mitrofanovite Pt$_{3}$Te$_{4}$, Zr substitutional on Pt (Zr$_{\mathrm{Pt}}$) (next to 3 Pt and 3 Te), 1 out of 12 / optB88-vdW (remark: doubtful: it includes the strain energy of another functional's geometry) / substitution energy: -1.40 eV
Cu$_{3}$NbSe$_{3}$Te (R3m), Sb substitutional on Te (Sb$_{\mathrm{Te}}$), 1 out of 4 / rVV10 (remark: doubtful: it includes the strain energy of another functional's geometry) / substitution energy: 1.28 eV
TiMo$_{6}$Al (Pm-3), Ge substitutional on Al (Ge$_{\mathrm{Al}}$), 1 out of 4 / MACE-MPA-0 (machine-learned potential) / substitution energy: 0.22 eV
Sc$_{4}$NS (C2/m), Br substitutional on S (Br$_{\mathrm{S}}$), 1 out of 6 / DFT-HSE06 / substitution energy: 2.81 eV
BaIr$_{2}$B$_{2}$ (I4/mmm), Cl substitutional on B (Cl$_{\mathrm{B}}$), 1 out of 10 / SCAN (remark: doubtful: it includes the strain energy of another functional's geometry) / substitution energy: 0.05 eV
WZn$_{6}$ (Fm-3m), Ag substitutional on Zn (Ag$_{\mathrm{Zn}}$), 1 out of 24 / PET-MAD-S 1.6 (machine-learned potential) / substitution energy: 0.89 eV
Rb6HgS4 (P63mc), N substituting for S (8-fold site), 1 in 16 / DFT-PBEsol / substitution energy: 4.81 eV
Ni2AgCuIn8 (P422), Au substituting for Ni (site 2 of 2), 1 in 4 / DFT-r2SCAN / substitution energy: -0.14 eV
WP2 (C2/m), N substituting for P (6-fold site), 1 in 24 / PET-OMat-S (machine-learned potential) / substitution energy: 1.28 eV
tetragonal spinel nickel rhodite, As substitutional on O (As$_{\mathrm{O}}$), 1 out of 16 / SOGGA (remark: doubtful: it includes the strain energy of another functional's geometry) / substitution energy: 2.28 eV
Pd$_{4}$Cu (I4/mmm), Ag substitutional on Cu (Ag$_{\mathrm{Cu}}$), 1 out of 5 / mBEEF (remark: doubtful: it includes the strain energy of another functional's geometry) / substitution energy: 0.44 eV
Ba$_{3}$ZrRu$_{2}$O$_{9}$ (P6$_{3}$/mmc), Bi substitutional on Ru (Bi$_{\mathrm{Ru}}$), 1 out of 4 / r2SCAN+D3(BJ) / substitution energy: 1.50 eV
In$_{3}$GaP$_{2}$Sb$_{2}$ (P1), Si substitutional on Ga (Si$_{\mathrm{Ga}}$), 1 out of 4 / r2SCAN+D3(BJ)-ATM+SOC (remark: doubtful: it includes the strain energy of another functional's geometry) / substitution energy: 1.28 eV
Ba$_{2}$Al$_{3}$ (P-1), Hg substitutional on Al (Hg$_{\mathrm{Al}}$) (site 1 of 2), 1 out of 18 / DFT-PBEsol / substitution energy: -0.54 eV
silica (SiO$_{2}$) (P-1), Mg substitutional on Si (Mg$_{\mathrm{Si}}$) (site 2 of 2), 1 out of 12 / DFT-PBEsol / substitution energy: 6.77 eV
Hf$_{2}$TiSiC$_{4}$ (P3m1), Sc substitutional on Ti (Sc$_{\mathrm{Ti}}$), 1 out of 4 / PET-OMat-S (machine-learned potential) / substitution energy: 0.79 eV
Ag5CuAl4 (Pm), Zn substituting for Ag (site 4 of 5), 1 in 20 / DFT-r2SCAN / substitution energy: 0.10 eV
Sr3Sc2Cu2O5Se2 (I4/mmm), S substituting for Se, 1 in 4 / optB88-vdW (remark: doubtful: it includes the strain energy of another functional's geometry) / substitution energy: -0.50 eV
Nb$_{4}$O$_{5}$ (P4$_{2}$/nmc), Sn substitutional on Nb (Sn$_{\mathrm{Nb}}$), 1 out of 16 / DFT-r2SCAN / substitution energy: 3.18 eV
indium phosphate (InPO$_{4}$) (I4$_{1}$/amd), Ge substitutional on In (Ge$_{\mathrm{In}}$), 1 out of 6 / r2SCAN+D3(BJ)-ATM (remark: doubtful: it includes the strain energy of another functional's geometry) / substitution energy: 3.32 eV
tantalum disilicide (TaSi$_{2}$) (P3$_{2}$12), Mg substitutional on Ta (Mg$_{\mathrm{Ta}}$), 1 out of 9 / DFT-HSE06 (remark: doubtful: it includes the strain energy of another functional's geometry) / substitution energy: 3.02 eV
CsCl-type RhIn, Si substitutional on Rh (Si$_{\mathrm{Rh}}$), 1 out of 16 / DFT (LDA) (remark: doubtful: it includes the strain energy of another functional's geometry) / substitution energy: 2.48 eV
Sr2Pd3GaGe4 (C222), Ca substituting for Sr, 1 in 6 / DFT-r2SCAN (remark: doubtful: it includes the strain energy of another functional's geometry) / substitution energy: 0.14 eV
CdSnZn$_{2}$Te$_{4}$ (I-4), Ga substitutional on Cd (Ga$_{\mathrm{Cd}}$), 1 out of 4 / DFT-PBEsol (remark: doubtful) / substitution energy: 0.76 eV
In$_{2}$AsSb (Pm), P substitutional on Sb (P$_{\mathrm{Sb}}$) (site 3 of 3), 1 out of 6 / DFT-HSE06 (remark: doubtful: it includes the strain energy of another functional's geometry) / substitution energy: -0.21 eV
PtIn$_{2}$ (Fm-3m), Cu substitutional on In (Cu$_{\mathrm{In}}$), 1 out of 16 / DFT-r2SCAN (remark: doubtful) / substitution energy: 1.19 eV
Sr2Au5Al5 (Pmmm), Pd substituting for Au (next to 6 Al), 1 in 10 / DFT-r2SCAN / substitution energy: -0.46 eV
perovskite potassium tantalate, Cd substitutional on K (Cd$_{\mathrm{K}}$), 1 out of 8 / SevenNet-0 (machine-learned potential) / substitution energy: 2.91 eV
Ti3C2Si (P63/mmc), Be substituting for Si, 1 in 8 / SCAN+rVV10 (remark: doubtful: it includes the strain energy of another functional's geometry) / substitution energy: 1.34 eV
Hg$_{2}$ZnSe$_{3}$ (P3m1), I substitutional on Se (I$_{\mathrm{Se}}$) (next to 4 Hg), 1 out of 12 / DFT-PBEsol (remark: doubtful) / substitution energy: 0.26 eV
Y2RuNiGa4 (Amm2), La substituting for Y (next to 10 Ga and 3 Ni), 1 in 8 / DFT-HSE06 / substitution energy: 0.40 eV
Ca2Au4Zn3Ga (C222), Ni substituting for Au (site 3 of 3), 1 in 12 / DFT-PBEsol / substitution energy: 0.69 eV